crystal	symmetry	method	result
LaY3Sb4	No. 65	r²SCAN+rVV10	E_form -1.42 eV/atom
LiSnTe2	No. 166	r2SCAN	average volume per atom 27.8 Å³/atom